DFT results

Sn₂ZnSr(110) surface (P2₁/m, monoclinic) (9.8 Å slab) was studied in DFT-r2SCAN, where its mean distance to the nearest neighbour equals 2.811 Å, its distance between the film's outermost nuclei equals 8.587 Å and its shortest distance between two atoms equals 2.568 Å. Ni₂Hf₂Mg(100) surface (P4/mbm, tetragonal) (10.8 Å slab) was studied in MACE-MPA-0 (machine-learned potential), where its surface energy equals 1.65 J/m². monostrontium ruthenate (Imma, orthorhombic) was studied in DFT-PBEsol, where its density of states within about 0.4 eV of the Fermi level equals 0.511 states/eV per atom, its spin polarisation near the Fermi level equals -20.22 % and its largest spin moment on one atom equals 1.147 μB. As measured, SrRuO3 (perovskite, Pnma) has an ordered moment of 1.4 μB (for Ru, neutron diffraction). Within SevenNet-0 (machine-learned potential), CdCa₂SbBr₃ (P4/mmm, tetragonal) is found to have a volume of 32.8 Å³ per atom. Within WC, a neutral missing Pt atom in a sheet of PtTeCl₂ (supercell size: 32 atoms) (remark: doubtful) is found to have an ionization energy of 6.26 eV. Within r2SCAN+SOC, SnCu₃ (P6₃/mmc, hexagonal) is found to have a density of states within about 0.4 eV of the Fermi level of 0.255 states/eV per atom. Within rev-vdW-DF2, a F-on-N substitution in molybdenum mononitride (Pm3̄m, cubic) (on 1 of 12 sublattice sites) is found to have a density of states within about 0.4 eV of the Fermi level of 0.412 states/eV per atom. Within DFT-PBEsol, a W-on-Nb substitution in NbTaN (P3̄m1, trigonal) (on 1 of 8 sublattice sites) is found to have a density of states within about 0.4 eV of the Fermi level of 0.420 states/eV per atom.